## CaV4CoInSi (Cmcm, #63)
r2SCAN meta-GGA results
remark: the magnetic order is undecided
magnetic moment: 0.05 μB per atom

## zinc silicate phase II
HSE06 hybrid DFT results
magnetic moment: 0.00 μB per atom

## FeTi5O12 (F222)
r²SCAN+U results
magnetic moment: 0.00 μB per atom

## lanthanum yttrium magnesium oxide (LaYMgO4) (Pnma, #62)
r²SCAN+rVV10 results
magnetic moment: 0.00 μB per atom

## Fe-Pd-Pt compound FePdPt (C2/m, #12)
r2SCAN meta-GGA results
magnetic moment: 1.38 μB per atom

## zirconium molybdenum oxide (ZrMo2O5) (P1, #1)
r2SCAN meta-GGA results
remark: the magnetic order is undecided
magnetic moment: 0.03 μB per atom

## yttrium orthosilicate (P2_1/c, #14)
r²SCANh results
magnetic moment: 0.00 μB per atom

## GeTaS4 (C2/m, #12)
r²SCAN+rVV10 results
magnetic moment: 0.00 μB per atom

## HfMo2O5 (C2/m)
r2SCAN meta-GGA results
magnetic moment: 0.00 μB per atom

## zirconium tantalum oxide (ZrTa2O7) (P1, #1)
r²SCAN+rVV10 results
magnetic moment: 0.00 μB per atom

## copper chromium oxide (CuCrO3) (Im-3, #204)
r²SCAN+U results
remark: the magnetic order is undecided
magnetic moment: 0.00 μB per atom

## TiRuS3 (P21/m)
r²SCAN+rVV10 results
magnetic moment: 0.00 μB per atom

## ordered In0.5Ga0.5VO3 (C2/m, #12)
r²SCAN+U results
remark: the magnetic order is undecided
magnetic moment: 0.10 μB per atom

## RhHfO2(BO3) (Pna21)
r2SCAN meta-GGA results
magnetic moment: 0.00 μB per atom

## CoAlO3 (R-3)
r²SCANh results
magnetic moment: 0.00 μB per atom

## scandium molybdenum nitride (ScMoN2) (F-43m, #216)
r2SCAN meta-GGA results
magnetic moment: 0.00 μB per atom

## Ba3B2 (C2/m)
r2SCAN meta-GGA results
magnetic moment: 0.05 μB per atom

## gadolinium ruthenium oxide (GdRuO3) (Pnma, #62)
HSE06 hybrid DFT results
remark: the magnetic order is undecided
magnetic moment: 0.00 μB per atom

## Zr-Fe-Cu compound ZrFe2Cu (P-4m2, #115)
r2SCAN meta-GGA results
remark: the magnetic order is undecided
magnetic moment: 0.97 μB per atom

## nickel zirconium tungsten nitride (NiZrWN4) (Cmcm, #63)
r2SCAN meta-GGA results
magnetic moment: 0.00 μB per atom

## copper cobalt scandium fluoride (CuCoScF7) (P-1, #2)
r²SCAN+U results
magnetic moment: 0.03 μB per atom

## Al2CO5 (P-1, #2)
r²SCAN+rVV10 results
magnetic moment: 0.00 μB per atom

## lead aluminate (Ama2, #40)
r2SCAN meta-GGA results
magnetic moment: 0.00 μB per atom

## WSb2F (P4/nmm, #129)
r²SCAN+rVV10 results
magnetic moment: 0.00 μB per atom